| Formula | Space group | Theory | Formation energy [eV per atom] |
|---|---|---|---|
| Ba2Au3Si | Imm2 | r²SCAN+rVV10 | -0.71 |
| K2NaInAs2 | Ibam | DFT-HSE06 | -0.57 |
| CaZr2Ir2 | I4/mmm | DFT-r2SCAN | -0.78 |
| PbBi2Se4 | R-3m | r²SCAN+rVV10 | -0.50 |
| Ca5Si2Bi | I4/mcm | DFT-r2SCAN | -0.76 |
| LiTl4F5 | P-1 | r²SCAN+rVV10 | -2.08 |
| LiGaSi2Se6 | Cc | HSEsol | -0.72 |
| La3InTe6 | Cmc21 | r²SCAN+rVV10 | -1.48 |
| NaNdFeWO6 | P21 | r²SCAN+U | -2.55 |
| LiSnF3 | R3m | r²SCAN+rVV10 | -2.73 |
| YTiO3F | C2/m | DFT-r2SCAN | -3.75 |
| BaNdAl3O7 | Cmm2 | DFT-r2SCAN | -3.40 |